Simulation summary

Within r²SCAN, BiCo6Y12 (Im-3, cubic) is found to have a maximum local magnetic moment of 0.95 μ_B, a magnetic polarization J of 0.03 T, a modulus of the electron spin polarization P(E_F) of 61 % and an energy change from FM to the most stable non-FM ordering of 7 meV per magnetic atom.
antiperovskite Sr3SbN (Pm-3m) was studied in r2SCAN+rVV10, where its magnetic moment per atom equals 0.00 μ_B/atom.
the In6AgBa (101) surface (P4/mmm, tetragonal) was studied in r²SCAN, where its E_surf equals 0.68 J/m^2.
Sn3Mg2O8 (P4332, cubic) was studied in G0W0 from r2SCAN, where its hole Fermi-surface complexity factor from one-shot GW equals 1.4, its minimum directional hole effective mass (G₀W₀) equals 10.27 m_e, its m_h* (G0W0, heaviest direction) equals 10.27 m_e, its assured hole complexity factor (G0W0) equals 1.4 and its assured hole density-of-states effective mass (G0W0) equals 10.19 m_e.
Sn3Co3Li4Sb2O16 (Cm, monoclinic) was studied in r2SCAN+U, where its theoretical density equals 5.63 g/cm³ and its formation energy ΔE_cp relative to the most competing phases equals 31 meV/atom.
Within G0W0 from PBEsol, NiSc (Pm-3m, cubic) (start: PBEsol) is found to have an electron lifetime at 2 eV (G0W0 on PBEsol) of 6.2 fs, an inelastic mean free path λ for electrons at 2 eV from one-shot GW with a PBEsol starting point of 1.8 nm, a G0W0/PBEsol hot-hole lifetime at 2 eV of 4.2 fs, a hole IMFP at 2 eV from PBEsol-based G0W0 of 0.6 nm and an inelastic mean free path λ for electrons at 5 eV from one-shot GW with a PBEsol starting point of 0.4 nm.
CdAg2SiTe2Se2 (C2, monoclinic) was studied in G0W0 from r2SCAN (with r2SCAN's spin-orbit coupling added), where its theoretical lowest direct G₀W₀ quasiparticle gap including SOC equals 1.24 eV and its theoretical energy difference between the lowest direct and fundamental quasiparticle gaps (G₀W₀ including spin–orbit coupling) equals 0.00 eV.
Within Boltzmann equation in r2SCAN, Ga2SiTe (I-42d, tetragonal) is found to have a relative coherence contribution to the lattice thermal conductivity at 300 K (BTE, r2SCAN) of 0.88 %, an anisotropy factor κ_lat(max)/κ_lat(min) at T = 300 K from the BTE with the r2SCAN meta-GGA of 1.12, a minimum over directions of the lattice thermal conductivity κ_l at 300 K from r2SCAN Boltzmann transport of 10.89 W m-1 K-1, a mean fractional phonon linewidth at T = 300 K from r²SCAN Boltzmann transport calculations of 0.58 % and a r2SCAN direction-averaged lattice thermal conductivity κ_L at 300 K of 11.79 W m-1 K-1.
Within r²SCAN, MoRa3O6 (Fm-3m, cubic) is found to have a magnetic moment per atom of 0.00 μ_B/atom.
Within r²SCAN, Cs2LiLaB2O6 (Pbcm, orthorhombic) is found to have a shear modulus G of 25 GPa and a Young's modulus of 66 GPa.
Within r2SCAN+rVV10, AlCdSbTe (Pmn21, orthorhombic) (temperature: 300) is found to have a lattice thermal conductivity κ_L in the c direction at 300 K from the phonon BTE with the r2SCAN functional of 5.15 W m-1 K-1.
the AgPtBa6 (111) surface (C2, monoclinic) was studied in r²SCAN, where its E_surf equals 0.36 J/m^2.
Within r²SCAN, Ga3CrMg2 (Amm2, orthorhombic) is found to have a V/N of 17.6 Å3/atom.
Within r2SCAN with the gap of HSE06, with independent particles, CoSO4 (Cmcm) is found to have an imaginary refractive index k of the film at 365 nm of 0.00 and a n_film(365 nm) of 1.73.
dirubidium pentafluoroaluminate (Rb2AlF5) (P4/mmm, tetragonal) was studied in BSE on r2SCAN, where its fluorine K-edge XANES linear dichroic signal equals 0.93 Mb and its BSE core-exciton binding energy of the first F K-edge peak equals -0.6 eV.
CaWO4 (I41/a) (temperature: 300, mass of: Ca, mass: 87.6) was studied in Boltzmann equation in r2SCAN, with Ca's mass set to 87.6, where its Tr(κ_ph)/3 at T = 300 K from the phonon Boltzmann equation at the r2SCAN level, with one atomic species assigned a different mass equals 2.81 W m-1 K-1, its largest principal value of the r2SCAN BTE lattice thermal conductivity tensor at 300 K with the mass of one element artificially altered equals 2.85 W m-1 K-1, its lowest directional κ_L at 300 K (r2SCAN, phonon BTE, mass of one element altered) equals 2.72 W m-1 K-1, its ratio of κ_ph along the most conductive direction to that along the least conductive at 300 K with one element assigned a different mass (Boltzmann transport, r²SCAN meta-GGA) equals 1.05, its mean phonon thermal conductivity of the isotopically pure crystal at 300 K from the Boltzmann transport equation in r2SCAN, with the mass of one element altered equals 2.82 W m-1 K-1 and its average phonon linewidth-to-frequency ratio at 300 K from the r2SCAN Boltzmann transport equation with the mass of one element modified equals 2.68 %.